{"compound": "orthorhombic FeSe₂(010) on SiO₂(100) (P4₁2₁2)", "method": "r2SCAN+rVV10", "shortest distance across [Å]": 1.96}
{"compound": "crystalline CdW on amorphous HfO2 with 7 O/nm² between them", "method": "DFT-r2SCAN", "remark": "a learned potential made the glass; this method failed its lab check", "effective work function [eV]": 4.592}
{"compound": "Ni2Si on InAlAs2(001)", "method": "DFT-r2SCAN", "interface energy [J/m²]": 1.37}
{"compound": "cubic SrF₂(111) on 1L ZrS₂", "method": "r2SCAN+rVV10", "remark": "this method missed its lab check", "electronic permittivity of the film along the normal": 2.18}
{"compound": "SiC(110) (F4̄3m) on sulvanite-type Cu₃TaTe₄(110)", "method": "r2SCAN+rVV10", "work of separation [J/m²]": 0.84, "shortest distance across [Å]": 1.98, "interface dipole [eV]": 0.57}
{"compound": "cubic InP(110)/tetragonal InGaP₂(100) [zincblende (110)] interface", "method": "r2SCAN+rVV10 with HSE06 band edges", "remark": "not checked against measurements", "valence offset (film less substrate) [eV]": 0.01, "conduction offset (film less substrate) [eV]": -0.39}
{"compound": "tetragonal CuAl₂(110) on orthorhombic BaCu₂Se₂(001)", "method": "r2SCAN+rVV10", "shortest distance across [Å]": 2.37, "interface dipole [eV]": -0.60}
{"compound": "C2/c MgGeO3(110) on I-42d AgAlS2(101)", "method": "r2SCAN+rVV10", "work of separation [J/m²]": 0.90, "shortest distance across [Å]": 1.85, "interface dipole [eV]": -1.74}
{"compound": "tetragonal CuInSe₂(110)/tetragonal AgInS₂(110) interface, fit 2", "method": "DFT-HSE06", "remark": "not checked against measurements", "valence offset (film less substrate) [eV]": 0.72, "conduction offset (film less substrate) [eV]": 0.00}
{"compound": "Pb/AlGaN₂(0001)", "method": "DFT-r2SCAN", "interface energy [J/m²]": 1.41}
{"compound": "Al0.5Ga0.5N/In0.1875Al0.375Ga0.4375N on GaN(0001)", "method": "HSE06 + SOC", "electron barrier from the first layer into the second [eV]": -0.650, "theoretical first layer's gap [eV]": 4.121, "theoretical second layer's gap [eV]": 3.201}
{"compound": "HfB₂/AlP(001)", "method": "DFT-r2SCAN", "interface energy [J/m²]": 1.66}